DFT results

PBE predicts that In$_{2}$CS (R3m, #160) has a lowest optical phonon at the zone centre (negative if imaginary) of 66.30 cm⁻¹. PET-OMat-S (machine-learned potential) predicts that ZnAl3C3 (R3m) has a lowest optical phonon at the zone centre (negative if imaginary) of 114.5 cm⁻¹. PET-MAD-S 1.6 (machine-learned potential) predicts that NaAgCo$_{2}$O$_{4}$ (C2/m, #12) has a lowest optical phonon at the zone centre (negative if imaginary) of 57.72 cm⁻¹. PET-MAD-S 1.6 (machine-learned potential) predicts that Ti$_{2}$VC$_{2}$N (I4mm, #107) has a lowest optical phonon at the zone centre (negative if imaginary) of 177.8 cm⁻¹. PBE gives Ti3CN2 (P-3m1) a lowest optical phonon at the zone centre (negative if imaginary) of 168.2 cm⁻¹. PBE gives ScV$_{2}$N$_{2}$Br (P-6m2, #187) a lowest optical phonon at the zone centre (negative if imaginary) of 59.88 cm⁻¹. PBE+D3(BJ) predicts that SnZnSe$_{2}$ (R3m, #160) has a lowest optical phonon at the zone centre (negative if imaginary) of 33.07 cm⁻¹. MACE-MPA-0 (machine-learned potential) gives Ni2CuAl3 (Cmmm) a lowest optical phonon at the zone centre (negative if imaginary) of 58.89 cm⁻¹. PET-OMat-S (machine-learned potential) gives Li$_{2}$AuP (P6$_{3}$/mmc, #194) a lowest optical phonon at the zone centre (negative if imaginary) of -62.66 cm⁻¹. PET-OMAD-S (machine-learned potential) predicts that K$_{5}$Ca$_{2}$Bi$_{3}$ (I4/mmm, #139) has a lowest optical phonon at the zone centre (negative if imaginary) of 31.29 cm⁻¹. PBE predicts that PtPd5Si3 (Amm2) has a lowest optical phonon at the zone centre (negative if imaginary) of 45.91 cm⁻¹. PBEsol predicts that LiGaS2 (P-3m1) (remark: doubtful) has a lowest optical phonon at the zone centre (negative if imaginary) of 160.3 cm⁻¹. PET-OMat-S (machine-learned potential) gives WSiC$_{2}$ (P6$_{3}$mc, #186) a lowest optical phonon at the zone centre (negative if imaginary) of 58.69 cm⁻¹. PET-OMat-S (machine-learned potential) gives AgAuSSe (R3m, #160) a lowest optical phonon at the zone centre (negative if imaginary) of 24.56 cm⁻¹. MEAM (force field) predicts that PtCu$_{5}$ (C2/m, #12) has a lowest optical phonon at the zone centre (negative if imaginary) of 91.32 cm⁻¹. SevenNet-l3i5 (machine-learned potential) gives In$_{2}$CO (P3m1, #156) a lowest optical phonon at the zone centre (negative if imaginary) of 83.75 cm⁻¹. PBEsol gives VMoC (I-4m2, #119) a lowest optical phonon at the zone centre (negative if imaginary) of 155.8 cm⁻¹. PET-OMAD-S (machine-learned potential) gives ZrTiGe$_{2}$Si$_{2}$ (C2, #5) a lowest optical phonon at the zone centre (negative if imaginary) of 110.2 cm⁻¹. MACE-MPA-0+D3(BJ) (machine-learned potential) predicts that zinc zirconate (ZnZrO$_{3}$) (R3c, #161) has a lowest optical phonon at the zone centre (negative if imaginary) of 76.72 cm⁻¹. MACE-MPA-0 (machine-learned potential) predicts that Fe$_{2}$CoAu (Pmmm, #47) (remark: doubtful: it relaxed to a cell whose proportions differ from the given one's by over 8%) has a lowest optical phonon at the zone centre (negative if imaginary) of 103.6 cm⁻¹. PET-OMat-S (machine-learned potential) gives ScIn3C3 (P-6m2) a lowest optical phonon at the zone centre (negative if imaginary) of 45.41 cm⁻¹. MEAM (force field) gives Fe$_{2}$CoNi (P4/mmm, #123) a lowest optical phonon at the zone centre (negative if imaginary) of 197.1 cm⁻¹. PET-OMat-S (machine-learned potential) predicts that NiIn$_{2}$ (I4/mcm, #140) has a lowest optical phonon at the zone centre (negative if imaginary) of 64.13 cm⁻¹. PBE predicts that SnSi$_{2}$Ge$_{3}$ (Imm2, #44) has a lowest optical phonon at the zone centre (negative if imaginary) of 64.44 cm⁻¹.